DFT results

At the HSE level, a Cl dopant on a F site in α-FeF3 (1-in-24 replacement) (remark: not the ground state) shows a calculated widest DOS gap near the Fermi level EF of 3.261 eV, a calculated energy gap between occupied and unoccupied states of 3.261 eV, a net spin magnetization integrated over the cell of 40 μB and a largest on-site spin moment of 4.412 μB. According to GGA-PBE, the (10-10) RhPt surface (R-3m) (d_slab = 4.7 Å) has a density of states within about 0.2 eV of the Fermi energy of 1.800 states/eV per atom. At the GGA-PBEsol level, a Hg dopant on a Sc site in ScIn3N4 (Pm-3m) (1-in-4 replacement) shows a net spin magnetization integrated over the cell of 1 μB and a largest on-site spin moment of 0.101 μB. According to GGA-PBEsol, the (11-20) Al2NP surface (R3m) (d_slab = 6.9 Å) has a surface energy γ of 0.58 J m-2.